When CoNi3Si8 in C2/m is calculated with r2SCAN meta-GGA, the energy above competing phases is 1 meV/atom and the states at Fermi level is 0.11 per eV per atom. We ran r2SCAN meta-GGA on BaGa2Si4 in Cmc21 and found that its net magnetic moment is 0.00 μB/atom. We ran HSE06 hybrid DFT on beryllium tungstate in #216 and found that its calculated least direct gap is 6.72 eV, its calculated band gap with spin-orbit coupling is 6.36 eV, its density is 3.60 g/cm³ and its energy above competing phases is -6 meV/atom. When SiTe₂Ti₂ in #166 is calculated with optB86b-vdW, the formation energy is -0.62 eV/atom. We ran r²SCAN+rVV10 on Mg4MnTe4S in I-4 and found that its density is 3.79 g/cm³, its energy above competing phases is 36 meV/atom and its cohesive energy is 3.42 eV/atom. We ran HSE06 hybrid DFT on La₂O₁₁Ti₄ in #173 and found that its calculated band gap is 4.37 eV. When AsBaBiF₅PbTl in #156 is calculated with HSE06 with spin-orbit coupling, the share of the conduction edge's spins on one axis in HSE06 is 50 %, the spin splitting at the conduction edge in HSE06 is 152 meV, the band gap with spin-orbit coupling in HSE06 is 0.69 eV, the share of the valence edge's spins on one axis in HSE06 is 50 %, the spin splitting at the valence edge in HSE06 is 44 meV and the linear coefficient of the valence edge's spin splitting in HSE06 is 0.69 eV Å. When ordered Ga₀.₇₅Al₀.₂₅N in #121 is calculated with r2SCAN meta-GGA, the mean energy of the longitudinal polar phonons is 95 meV, the electronic permittivity behind the polarons is 5.12 and the static permittivity behind the polarons is 9.4.